DFT results

Compound; System; Method; Remark; Result
gas-phase reaction Hf(N(CH3)2)4 + cyclo[NHSiH2NHSiH2] → Hf(NHSiH2NHSiH2N(CH3)2)(N(CH3)2)3; "second reactant: a molecular model of a silazane ring of two Si; surface modeled: silicon nitride"; ωB97X-D3(BJ); "the new group bends back onto the metal, which a surface may not allow; the bond is only partly broken in the product"; "Hirshfeld charge on the Hf in the product 0.68 e; Hirshfeld charge on the Si at the reaction site in the product 0.40 e"
the gas-phase insertion HfF4 + SiH2 → Hf(SiH2F)F3; -; ωB97X-D3(BJ); -; "Hirshfeld charge on the Hf in the product 0.90 e; Hirshfeld charge on the Si in the product 0.24 e"
gas-phase reaction HfI4 + cyclo[NHSiH2NHSiH2] → Hf(NHSiH2NHSiH2I)I3; "second reactant: a molecular model of a silazane ring of two Si; surface modeled: silicon nitride"; ωB97X-D3(BJ); the new group bends back onto the metal, which a surface may not allow; "Hirshfeld charge on the Hf in the product 0.50 e; Hirshfeld charge on the Si at the reaction site in the product 0.32 e"